Relaxed structures from a DFT study of Ga on Al's site near the interface of Al2O3 on Al0.25Ga0.75N(0001)

They can include metastable forms and reference structures, such as a clean host or a free molecule. Learned potentials proposed many of the starting structures, and made any amorphous part.

A periodic cell (Al70Ga57H4N75O79, charge -1, net moment 1 μB), relaxed in HSE06:
285
Lattice="11.4785 0 0 -0.4415 11.47 0 -0.3357 -0.4538 23.5157" pbc="T T T"
N 3.489 0.885 0.01
N 5.572 3.179 0.037
N 2.525 3.999 0.113
N 10.945 4.794 0.119
N 7.838 5.495 0.068
N 0.799 10.091 0.063
N 0.353 1.683 0.2
N 8.718 2.397 0.155
N 4.704 6.291 0.209
N 6.914 8.593 0.188
N 6.53 0.163 0.319
N 1.731 7.082 0.28
N 10.037 7.844 0.33
N 3.942 9.328 0.255
N 9.11 10.92 0.333
Al 5.169 1.459 0.728
Ga 2.179 2.179 0.723
Ga 7.343 3.719 0.691
Ga 10.472 3.004 0.756
Ga 4.314 4.463 0.769
Ga 1.218 5.254 0.806
Ga 9.565 6 0.814
Ga 6.533 6.763 0.786
Ga 2.561 10.626 0.762
Ga 10.953 11.341 0.812
Al 8.277 0.718 0.885
Al 3.48 7.574 0.852
Ga 0.352 8.353 0.857
Ga 8.661 9.092 0.905
Al 5.659 9.836 0.865
N 5.164 1.394 2.671
N 2.148 2.169 2.698
N 10.509 2.969 2.706
N 7.39 3.727 2.687
N 4.309 4.49 2.725
N 6.515 6.799 2.738
N 3.392 7.561 2.736
N 5.653 9.891 2.749
N 2.545 10.67 2.72
N 8.233 0.683 2.761
N 1.233 5.304 2.757
N 9.604 6.014 2.766
N 0.387 8.308 2.795
N 8.718 9.09 2.818
N 10.942 11.371 2.752
Al 6.495 0.183 3.34
Al 3.437 0.932 3.337
Ga 5.631 3.194 3.322
Ga 2.543 3.976 3.346
Ga 0.36 1.698 3.357
Ga 8.728 2.477 3.356
Ga 10.943 4.746 3.383
Ga 7.824 5.502 3.362
Ga 4.746 6.283 3.355
Al 1.676 7.045 3.377
Ga 10.062 7.806 3.387
Ga 6.946 8.579 3.409
Ga 3.861 9.367 3.35
Ga 0.803 10.117 3.4
Ga 9.157 10.89 3.396
N 6.518 0.178 5.241
N 3.402 0.896 5.254
N 0.309 1.722 5.314
N 8.78 2.476 5.314
N 5.642 3.213 5.28
N 2.542 3.976 5.298
N 10.923 4.706 5.342
N 7.806 5.544 5.315
N 4.792 6.315 5.312
N 1.661 7.035 5.274
N 10.031 7.838 5.337
N 3.836 9.387 5.3
N 0.822 10.128 5.345
N 9.168 10.837 5.348
N 6.985 8.562 5.359
Ga 8.283 0.68 5.926
Ga 5.173 1.429 5.901
Ga 2.094 2.193 5.945
Al 10.5 2.957 5.947
Ga 7.412 3.733 5.919
Ga 4.317 4.506 5.892
Ga 9.601 6.025 5.924
Al 6.527 6.806 5.912
Ga 3.426 7.582 5.917
Ga 0.345 8.328 5.938
Al 8.731 9.085 5.934
Ga 5.629 9.869 5.915
Al 2.548 10.632 5.924
Ga 11.385 -0.081 5.964
Ga 1.22 5.253 5.95
N 4.269 4.497 7.835
N 6.532 6.808 7.801
N 8.752 9.101 7.831
N 2.567 10.608 7.825
N -0.058 -0.049 7.924
N 8.283 0.707 7.887
N 5.159 1.447 7.855
N 2.057 2.229 7.926
N 10.496 2.905 7.859
N 7.437 3.701 7.874
N 1.252 5.227 7.928
N 9.618 6.012 7.867
N 3.432 7.625 7.872
N 0.347 8.317 7.889
N 5.584 9.879 7.865
Ga 5.626 3.236 8.439
Ga 4.756 6.3 8.414
Ga 6.96 8.62 8.438
Ga 6.501 0.194 8.502
Ga 3.395 0.922 8.508
Al 0.329 1.692 8.541
Al 8.748 2.45 8.459
Al 2.571 3.971 8.478
Ga 10.909 4.718 8.504
Ga 7.841 5.524 8.469
Ga 1.679 7.054 8.508
Ga 10.058 7.794 8.506
Al 3.856 9.381 8.468
Ga 0.809 10.096 8.536
Ga 9.194 10.888 8.501
N 8.777 2.473 10.344
N 4.77 6.281 10.337
N 5.605 3.271 10.38
N 2.656 3.981 10.392
N 7.812 5.539 10.421
N 6.938 8.701 10.376
N 3.857 9.418 10.368
N 6.465 0.209 10.469
N 3.369 0.89 10.481
N 0.302 1.683 10.495
N 10.876 4.698 10.479
N 1.695 7.029 10.486
N 10.062 7.761 10.457
N 0.853 10.045 10.505
N 9.216 10.884 10.452
Ga 7.406 3.718 10.916
Ga 1.236 5.199 10.886
Ga 5.123 1.513 11.024
Al 10.459 2.934 11.038
Al 4.384 4.564 10.983
Ga 6.505 6.869 10.957
Ga 3.496 7.6 10.968
Ga 8.748 9.107 10.998
Al 5.595 9.912 10.985
Ga 8.285 0.691 11.054
Ga 2.085 2.23 11.057
Ga 0.342 8.255 11.144
Al 2.555 10.602 11.109
Ga -0.056 -0.183 11.181
Ga 9.541 6.01 11.172
H 8.329 0.735 12.597
O 1.16 4.988 12.72
O 6.602 7.349 12.726
O 5.338 9.913 12.728
O 7.335 3.364 12.752
O 4.742 4.763 12.752
O 3.886 7.487 12.773
O 9.071 8.957 12.825
O 4.738 2.018 12.851
O 10.407 2.974 12.871
O 2.594 10.788 12.911
O 1.879 2.424 12.983
O 9.002 6.111 13.014
O -0.241 10.721 12.994
O 0.237 7.874 13.056
Al 5.687 3.381 13.619
Al 8.16 7.644 13.555
Al 8.762 2.85 13.742
Al 0.521 3.555 13.655
Al 5.328 8.3 13.689
Al 4.001 6.045 13.792
Al 0.838 6.368 13.782
Al 4.171 10.742 13.831
Al 10.58 9.188 13.939
Al 3.323 2.162 13.981
Al 1.148 11.147 14.182
O 8.702 1.289 14.639
O -0.366 5.351 14.593
O 2.418 6.172 14.641
O 5.557 0.399 14.82
O 4.143 3.53 14.844
Al 9.337 5.705 14.795
O 6.974 8.568 14.752
O 5.105 6.786 14.917
O 4.255 9.313 14.866
O 3.115 0.688 14.995
O 0.462 0.81 15.048
O 9.008 3.957 15.05
O 9.603 7.605 14.988
O 6.678 2.911 15.084
O 0.758 9.652 15.129
O 9.488 10.198 15.11
Al 10.193 0.447 15.237
Al 7.053 1.087 15.437
O 0.863 3.357 15.386
O 7.523 5.867 15.524
Al 8.022 9.542 15.833
Al 6.514 7.251 16.004
Al 7.472 4.159 16.156
Al -0.092 4.757 16.322
Al 4.52 0.756 16.352
Al 2.367 6.361 16.408
O 7.277 11.005 16.404
Al 0.582 1.936 16.553
Al 4.337 3.863 16.583
Al 4.04 9.036 16.553
O 2.53 8.107 16.726
O 10.36 1.252 16.775
O 9.759 5.692 16.813
O 0.743 6.183 16.837
Al 0.996 9.102 16.772
Al 9.657 7.474 16.896
O 6.163 1.331 17.038
O 7.997 8.175 16.975
O 3.825 2.265 17.139
O 5.91 4.434 17.218
O 5.319 7.954 17.224
O 3.25 5.112 17.286
O 10.811 8.778 17.301
O 3.958 10.663 17.298
O -0.127 3.432 17.546
O 8.42 3.768 17.667
Al 7.148 0.254 17.927
Ga 9.562 2.403 17.935
O 1.529 1.317 17.994
O 1.566 9.798 18.364
Al 9.068 5.281 18.563
O 8.451 1.05 18.702
Al 3.274 2.232 18.822
O 9.72 7.116 18.857
Al 5.064 7.584 18.945
Al 5.886 4.551 19.045
Al 10.281 9.206 18.974
Al 1.523 -0.089 19.1
O 5.892 10.676 19.085
O 2.113 3.586 19.228
Al 2.923 5.22 19.245
O 8.688 10 19.227
Al 4.075 10.558 19.218
O -0.632 10.92 19.182
Al 0.277 3.372 19.337
O 4.642 5.92 19.29
O 3.733 8.723 19.26
O 1.673 6.556 19.352
O 3.402 0.52 19.472
O 10.572 2.055 19.512
O 4.793 3.195 19.529
O 10.63 4.844 19.477
Al 1.937 8.36 19.528
Al 9.851 0.385 19.58
O 7.516 5.137 19.584
Al -0.193 6.569 19.695
Al 7.11 9.594 19.732
O 6.487 8.008 19.814
O 0.112 8.42 19.954
O 1.583 -0.352 21.014
O 6.708 2.002 21.225
O 0.54 3.549 21.214
O 3.041 5.043 21.171
O 3.974 10.52 21.187
O 9.289 0.521 21.303
O 2.04 8.581 21.344
O 3.399 2.201 21.419
Al 5.221 2.856 21.426
O 5.781 4.68 21.427
Al 3.179 0.372 21.549
O 8.924 3.764 21.475
Al 7.578 5.045 21.523
O 10.796 6.28 21.452
O 7.228 9.671 21.5
O 8.009 6.843 21.611
O 4.811 7.554 21.597
O 10.018 9.192 21.627
Al 0.469 9.517 21.634
Al 2.235 3.557 21.745
Al 10.579 4.461 21.727
Al 8.323 2.034 21.779
Al 6.614 7.989 21.764
Al 4.459 5.81 21.863
Al 3.66 8.917 21.908
Al 9.619 7.457 22.022
Al 8.741 10.388 22.032
H 0.007 1.205 22.696
H 6.224 -0.311 22.811
H 1.367 6.653 22.777

A periodic cell (Al141Ga113H8N150O158), relaxed in HSE06:
570
Lattice="11.037 11.47 0 -11.92 11.47 0 -0.3357 -0.4538 23.5157" pbc="T T T"
N -8.433 12.357 0.018
N 3.046 12.356 0.019
N 5.131 14.65 0.049
N 2.526 3.999 0.121
N -0.532 4.794 0.119
N -3.64 5.495 0.075
N 0.798 10.092 0.071
N -6.348 14.65 0.051
N 2.084 15.47 0.119
N -0.976 16.265 0.124
N -4.083 16.967 0.077
N 0.356 21.562 0.068
N 0.353 1.683 0.207
N 4.704 6.292 0.214
N -4.563 8.592 0.193
N 6.915 8.596 0.192
N -0.09 13.153 0.208
N -3.201 13.869 0.162
N 8.278 13.869 0.16
N 4.265 17.761 0.213
N 1.73 7.082 0.287
N -1.442 7.843 0.333
N -7.537 9.329 0.257
N 3.942 9.33 0.259
N -2.369 10.92 0.336
N 9.11 10.923 0.332
N -5.39 11.634 0.325
N 6.089 11.634 0.325
N 1.289 18.552 0.286
N -1.884 19.315 0.333
Al -6.751 12.929 0.732
Al 4.727 12.93 0.731
Ga -9.741 13.65 0.727
Ga 1.737 13.651 0.725
Ga -4.577 15.19 0.693
Ga 6.902 15.189 0.691
Ga -1.006 3.006 0.756
Ga 1.218 5.254 0.807
Ga -1.912 5.999 0.812
Ga -4.944 6.763 0.785
Ga -8.917 10.625 0.762
Ga 2.562 10.626 0.763
Ga -0.527 11.34 0.813
Ga -1.449 14.476 0.759
Ga -7.605 15.935 0.772
Ga 3.873 15.934 0.77
Ga 0.776 16.724 0.807
Ga -2.355 17.472 0.814
Ga -5.387 18.236 0.785
Ga -0.968 22.81 0.812
Al 3.481 7.575 0.854
Ga 0.35 8.354 0.858
Ga -2.817 9.092 0.904
Ga 8.661 9.095 0.903
Al -5.819 9.836 0.865
Al 5.659 9.837 0.866
Al -3.642 12.188 0.887
Al 7.836 12.189 0.886
Al 3.04 19.044 0.852
Ga -0.09 19.824 0.857
N -0.969 2.97 2.709
N 4.308 4.491 2.732
N -4.963 6.799 2.741
N 6.515 6.8 2.741
N 3.391 7.562 2.74
N -8.934 10.67 2.723
N 2.545 10.67 2.725
N -6.756 12.864 2.677
N 4.723 12.865 2.676
N -9.773 13.64 2.703
N 1.706 13.64 2.702
N -1.411 14.441 2.712
N -4.529 15.197 2.693
N 6.95 15.197 2.692
N 3.867 15.961 2.73
N 2.95 19.032 2.739
N 1.233 5.303 2.761
N -1.873 6.013 2.767
N 0.387 8.308 2.799
N -2.761 9.09 2.821
N 8.718 9.091 2.819
N -5.826 9.891 2.751
N 5.653 9.892 2.752
N -0.537 11.372 2.756
N 10.942 11.372 2.754
N -3.685 12.153 2.765
N 7.794 12.153 2.764
N 0.791 16.773 2.761
N -2.315 17.485 2.769
N -0.055 19.778 2.797
Ga 2.543 3.976 3.347
Ga -7.617 9.367 3.349
Ga 3.861 9.368 3.35
Al -5.424 11.654 3.34
Al 6.054 11.654 3.34
Al -8.484 12.402 3.338
Al 2.995 12.402 3.338
Ga -6.288 14.664 3.322
Ga 5.19 14.664 3.321
Ga 2.101 15.446 3.346
Ga 0.359 1.699 3.356
Ga -0.535 4.747 3.382
Ga -3.653 5.503 3.359
Ga 4.746 6.284 3.354
Al 1.675 7.045 3.377
Ga -1.417 7.806 3.384
Ga -4.533 8.579 3.408
Ga 6.946 8.58 3.408
Ga 0.803 10.117 3.4
Ga -2.322 10.89 3.395
Ga 9.157 10.89 3.394
Ga -0.082 13.169 3.356
Ga -3.192 13.947 3.356
Ga 8.287 13.947 3.355
Ga -0.977 16.218 3.382
Ga -4.096 16.974 3.36
Ga 4.305 17.754 3.353
Al 1.234 18.515 3.376
Ga -1.858 19.277 3.384
Ga 0.362 21.587 3.399
N -5.403 11.649 5.242
N 6.076 11.649 5.242
N 0.309 1.722 5.314
N -2.699 2.476 5.315
N 2.54 3.976 5.299
N -0.555 4.707 5.342
N -3.671 5.544 5.314
N -6.688 6.315 5.312
N 4.791 6.315 5.313
N 1.661 7.035 5.276
N -1.447 7.838 5.336
N -7.643 9.388 5.3
N 3.836 9.388 5.301
N -10.657 10.127 5.345
N 0.822 10.127 5.346
N -2.31 10.839 5.348
N 9.169 10.839 5.348
N -8.519 12.368 5.256
N 2.959 12.368 5.256
N -0.133 13.192 5.315
N -3.141 13.947 5.316
N -6.279 14.684 5.281
N 5.199 14.684 5.28
N 2.099 15.447 5.299
N -0.996 16.177 5.343
N -4.113 17.014 5.314
N 1.22 18.506 5.276
N -1.889 19.309 5.336
N -4.494 8.563 5.359
N 6.985 8.562 5.359
Ga 2.093 2.192 5.945
Al -0.978 2.958 5.946
Ga -4.067 3.733 5.916
Ga 4.316 4.506 5.89
Ga 1.219 5.253 5.95
Ga -1.878 6.026 5.921
Al -4.952 6.806 5.909
Al 6.527 6.806 5.91
Ga -8.053 7.582 5.915
Ga 3.426 7.582 5.915
Ga 0.344 8.327 5.936
Al -2.747 9.086 5.931
Al 8.731 9.086 5.931
Ga -5.85 9.869 5.913
Ga 5.629 9.869 5.913
Al -8.931 10.632 5.924
Al 2.548 10.632 5.924
Ga -3.638 12.151 5.924
Ga 7.841 12.151 5.924
Ga -6.748 12.899 5.9
Ga 4.731 12.9 5.899
Ga 1.652 13.663 5.944
Al -1.419 14.428 5.946
Ga -4.509 15.204 5.917
Ga 3.875 15.976 5.889
Ga 0.778 16.724 5.949
Ga -2.319 17.497 5.922
Ga -0.097 19.798 5.936
Ga -0.093 -0.081 5.962
Ga -0.534 11.39 5.962
N 4.269 4.497 7.832
N -4.946 6.808 7.798
N 6.532 6.808 7.799
N -2.727 9.1 7.828
N 8.752 9.1 7.828
N -8.913 10.608 7.825
N 2.566 10.609 7.825
N 3.828 15.967 7.831
N -0.058 -0.05 7.92
N 2.057 2.229 7.923
N -0.98 2.906 7.858
N -4.042 3.701 7.87
N 1.25 5.227 7.926
N -1.861 6.013 7.863
N -8.046 7.624 7.868
N 3.431 7.624 7.868
N 0.347 8.316 7.885
N -5.894 9.878 7.862
N 5.584 9.878 7.861
N -0.5 11.42 7.92
N -3.637 12.177 7.884
N 7.842 12.177 7.884
N -6.762 12.917 7.853
N 4.718 12.917 7.851
N 1.616 13.699 7.923
N -1.422 14.376 7.858
N -4.484 15.172 7.871
N 0.809 16.698 7.926
N -2.303 17.483 7.864
N -0.094 19.787 7.886
Ga -6.721 6.299 8.412
Ga 4.757 6.3 8.413
Ga -4.518 8.619 8.436
Ga 6.96 8.62 8.437
Ga -6.294 14.707 8.438
Ga 5.185 14.706 8.437
Al 0.329 1.69 8.541
Al -2.73 2.45 8.457
Al 2.571 3.971 8.478
Ga -0.572 4.719 8.503
Ga -3.638 5.524 8.466
Ga 1.679 7.054 8.505
Ga -1.421 7.794 8.503
Al -7.622 9.38 8.466
Al 3.856 9.38 8.466
Ga -10.67 10.096 8.535
Ga 0.809 10.096 8.533
Ga -2.285 10.887 8.498
Ga 9.194 10.887 8.499
Ga -5.42 11.664 8.5
Ga 6.059 11.664 8.5
Ga -8.526 12.393 8.508
Ga 2.954 12.393 8.507
Al -0.112 13.161 8.54
Al -3.172 13.921 8.458
Al 2.131 15.441 8.476
Ga -1.013 16.19 8.503
Ga -4.08 16.995 8.467
Ga 1.238 18.525 8.505
Ga -1.863 19.265 8.504
N -2.701 2.472 10.341
N -6.708 6.28 10.332
N 4.77 6.28 10.334
N -3.143 13.943 10.341
N 2.652 3.981 10.389
N -3.667 5.538 10.415
N -4.539 8.7 10.371
N 6.939 8.701 10.372
N -7.623 9.417 10.364
N 3.855 9.416 10.363
N -2.264 10.885 10.447
N 9.216 10.884 10.447
N -6.317 14.742 10.375
N 5.163 14.741 10.373
N 2.212 15.452 10.387
N -4.109 17.009 10.416
N 0.303 1.683 10.493
N -0.602 4.7 10.474
N 1.695 7.029 10.479
N -1.416 7.761 10.45
N -10.627 10.045 10.501
N 0.851 10.045 10.499
N -5.457 11.679 10.463
N 6.021 11.678 10.462
N -8.553 12.363 10.478
N 2.928 12.363 10.477
N -0.137 13.153 10.492
N -1.043 16.171 10.474
N 1.255 18.501 10.479
N -1.857 19.231 10.451
Ga -4.073 3.717 10.914
Ga 1.235 5.201 10.888
Ga -4.516 15.188 10.915
Ga 0.795 16.672 10.886
Al -1.021 2.934 11.04
Al 4.383 4.564 10.983
Ga -4.973 6.868 10.957
Ga 6.504 6.869 10.958
Ga -7.98 7.6 10.967
Ga 3.496 7.6 10.968
Ga -2.73 9.108 10.997
Ga 8.748 9.108 10.999
Al -5.883 9.91 10.984
Al 5.594 9.911 10.985
Ga -6.798 12.985 11.023
Ga 4.683 12.985 11.024
Al -1.461 14.405 11.039
Al 3.944 16.032 10.983
Ga 2.083 2.231 11.064
Ga 0.341 8.256 11.141
Al -8.924 10.602 11.109
Al 2.555 10.602 11.106
Ga -3.637 12.162 11.054
Ga 7.842 12.16 11.054
Ga 1.645 13.702 11.06
Ga -0.1 19.726 11.143
Ga -1.939 6.011 11.168
Ga -11.978 11.286 11.182
Ga -0.499 11.287 11.179
Ga -2.381 17.483 11.17
H -3.594 12.196 12.596
H 7.88 12.191 12.593
O 1.159 4.992 12.718
O -4.869 7.35 12.721
O 6.604 7.352 12.723
O -6.14 9.912 12.725
O 5.33 9.913 12.726
O -4.587 14.834 12.747
O 6.896 14.836 12.747
O 4.301 16.23 12.749
O 0.718 16.462 12.715
O -7.588 7.484 12.768
O 3.882 7.484 12.77
O -2.402 8.957 12.819
O -7.187 13.49 12.843
O 4.301 13.49 12.844
O -7.184 16.233 12.75
O -2.845 20.427 12.821
O -1.073 2.978 12.866
O -8.883 10.788 12.906
O 2.592 10.787 12.903
O -1.513 14.448 12.866
O 1.873 2.428 12.986
O -2.47 6.112 13.004
O 0.24 7.874 13.045
O -0.239 10.726 12.986
O 1.443 13.899 12.981
O -2.913 17.582 13.005
O -0.2 19.342 13.045
O -0.678 22.194 12.989
Al -3.311 7.646 13.554
Al -6.235 14.85 13.619
Al 5.254 14.85 13.625
Al -3.757 19.116 13.556
Al -2.72 2.848 13.746
Al 0.51 3.565 13.666
Al -6.144 8.298 13.69
Al 5.326 8.3 13.69
Al -3.162 14.321 13.744
Al 0.077 15.032 13.658
Al 3.997 6.045 13.794
Al 0.838 6.371 13.783
Al -7.308 10.737 13.83
Al 4.165 10.742 13.834
Al 3.565 17.514 13.79
Al 0.401 17.841 13.784
Al -0.896 9.191 13.941
Al -1.338 20.66 13.943
Al -8.6 13.629 13.98
Al 2.888 13.632 13.98
Al -10.336 11.148 14.19
Al 1.148 11.149 14.18
O -0.363 5.35 14.592
O 2.414 6.172 14.646
O 8.259 12.748 14.621
O -3.218 12.757 14.633
O -0.804 16.818 14.589
O 1.982 17.64 14.638
O -4.5 8.562 14.75
O 6.973 8.569 14.75
Al -2.143 5.703 14.793
O -6.369 11.873 14.815
O 5.117 11.869 14.817
O -7.778 14.996 14.841
O 3.718 14.994 14.844
Al -2.579 17.175 14.794
O -6.366 6.783 14.912
O 5.108 6.786 14.911
O -7.219 9.31 14.864
O 4.248 9.311 14.865
O -2.451 3.954 15.047
O -1.876 7.601 14.986
O -8.813 12.155 14.992
O 2.677 12.151 14.985
O 0.021 12.279 15.049
O -2.909 15.428 15.048
O -2.315 19.073 14.983
O 0.449 0.795 15.068
O 0.752 9.649 15.122
O -1.99 10.198 15.106
O 9.487 10.195 15.113
O -5.238 14.381 15.078
O 6.26 14.379 15.081
O 0.312 21.112 15.123
Al -1.729 11.918 15.24
Al 9.735 11.916 15.26
O 0.845 3.35 15.399
Al -4.869 12.555 15.434
Al 6.616 12.554 15.435
O 0.423 14.826 15.385
O -3.951 5.851 15.53
O -4.394 17.339 15.518
Al -3.455 9.54 15.834
Al 8.017 9.545 15.835
Al -4.958 7.241 16.005
Al 6.513 7.25 16.003
Al -3.971 4.138 16.18
Al -4.446 15.631 16.153
Al -0.116 4.74 16.326
Al -0.531 16.228 16.323
Al 2.355 6.352 16.416
O -4.202 11.004 16.401
O 7.284 11.011 16.407
Al -7.401 12.224 16.352
Al 4.087 12.222 16.353
Al 1.936 17.828 16.407
Al 0.556 1.929 16.558
Al -7.434 9.033 16.552
Al 4.033 9.031 16.554
Al 0.14 13.408 16.555
Al -7.583 15.331 16.582
Al 3.915 15.327 16.587
O -8.945 8.106 16.725
O 2.519 8.102 16.727
O -1.162 1.287 16.778
O -1.729 5.686 16.813
Al 0.991 9.108 16.771
O -1.56 12.725 16.776
O -2.157 17.164 16.813
O 0.31 17.653 16.831
Al 0.554 20.566 16.771
O 0.738 6.149 16.858
Al -1.826 7.466 16.908
Al -2.265 18.945 16.895
O -3.482 8.173 16.975
O -5.758 12.8 17.034
O 5.722 12.803 17.035
O -3.925 19.644 16.972
O -8.097 13.733 17.138
O 3.384 13.732 17.134
O -6.159 7.948 17.222
O 5.314 7.951 17.222
O -6.009 15.904 17.214
O 5.492 15.883 17.229
O 3.256 5.111 17.289
O -0.669 8.774 17.3
O -7.521 10.661 17.297
O 3.957 10.661 17.299
O 2.823 16.579 17.284
O -1.111 20.248 17.302
O -0.568 14.905 17.548
O -0.198 3.413 17.555
O -2.983 3.702 17.666
O -3.499 15.242 17.667
Al -4.773 11.724 17.925
Al 6.73 11.753 17.93
Ga -2.36 13.874 17.937
Al -1.862 2.384 17.953
O -10.409 12.795 17.999
O 1.091 12.792 17.999
O -9.913 9.798 18.364
O 1.563 9.801 18.362
Al -2.397 5.242 18.559
O 8.052 12.573 18.649
Al -2.852 16.753 18.564
O -3.471 12.519 18.703
Al -8.647 13.705 18.82
Al 2.82 13.698 18.811
O -1.751 7.103 18.856
Al -6.413 7.582 18.944
Al 5.062 7.586 18.944
O -2.202 18.586 18.86
Al -1.193 9.21 18.973
Al -6.035 16.022 19.039
Al -1.641 20.682 18.973
O -5.587 10.675 19.085
O 5.904 10.707 19.089
Al -10.399 11.382 19.099
Al 1.083 11.382 19.103
Al 5.447 16.013 19.05
O 2.108 3.589 19.221
Al 2.922 5.222 19.245
O -2.788 9.998 19.237
O 8.682 10.017 19.223
Al -7.405 10.558 19.216
Al 4.085 10.568 19.216
O -0.632 10.924 19.183
O 1.67 15.058 19.234
Al 2.484 16.689 19.246
O -1.076 22.394 19.186
Al 0.278 3.362 19.338
O 4.643 5.922 19.298
O -7.745 8.722 19.266
O 3.736 8.731 19.265
Al -0.166 14.843 19.34
O 4.205 17.388 19.295
O 1.678 6.562 19.357
O 1.231 18.026 19.354
O -0.922 2.062 19.482
O -0.837 4.838 19.502
Al 1.938 8.366 19.529
O -8.523 11.992 19.471
O 2.959 11.992 19.478
O -1.351 13.528 19.515
O -7.128 14.667 19.53
O 4.346 14.662 19.533
O -1.292 16.315 19.487
Al 1.495 19.83 19.529
O -3.952 5.114 19.577
Al -2.07 11.857 19.583
Al 9.404 11.863 19.57
O -4.407 16.607 19.587
Al -0.19 6.57 19.696
Al -4.369 9.594 19.734
Al 7.106 9.606 19.732
Al -0.636 18.042 19.698
O -4.992 8.006 19.818
O 6.483 8.019 19.815
O 0.112 8.426 19.959
O -0.332 19.894 19.957
O -10.339 11.12 21.02
O 1.14 11.12 21.021
O 0.542 3.526 21.221
O 3.038 5.04 21.176
O -7.506 10.523 21.191
O 3.979 10.525 21.195
O -5.214 13.471 21.236
O 6.265 13.472 21.231
O 0.098 15.017 21.221
O 2.6 16.514 21.177
O -9.441 8.581 21.348
O 2.04 8.584 21.349
O -2.629 11.993 21.309
O 8.842 11.997 21.295
O -8.517 13.671 21.427
O 2.959 13.671 21.434
Al -6.7 14.329 21.423
Al 4.776 14.325 21.418
O -6.14 16.149 21.438
O 5.343 16.15 21.428
O -2.552 3.764 21.482
Al -3.897 5.042 21.517
O -0.674 6.284 21.46
O -4.251 9.669 21.504
O 7.229 9.674 21.503
Al -8.742 11.842 21.549
O -2.999 15.237 21.482
Al -4.345 16.516 21.522
O -1.124 17.753 21.458
O -3.469 6.839 21.613
O -6.665 7.554 21.606
O 4.812 7.555 21.605
O -1.458 9.192 21.638
Al 0.469 9.517 21.635
Al 2.738 11.843 21.55
O -3.914 18.314 21.615
O -1.903 20.665 21.631
Al 0.027 20.987 21.632
Al -0.894 4.461 21.715
Al 1.794 15.028 21.746
Al -1.342 15.933 21.724
Al 2.235 3.554 21.751
Al -4.864 7.987 21.763
Al 6.613 7.993 21.762
Al -3.597 13.505 21.782
Al 7.881 13.507 21.78
Al 4.458 5.811 21.862
Al -7.819 8.917 21.905
Al 3.661 8.92 21.908
Al 4.021 17.28 21.862
Al -1.858 7.455 22.022
Al -2.738 10.387 22.033
Al 8.741 10.394 22.029
Al -2.304 18.929 22.022
H 0.011 1.208 22.703
H -0.435 12.676 22.705
H 1.364 6.654 22.784
H -5.695 11.16 22.817
H 5.782 11.16 22.817
H 0.925 18.123 22.783
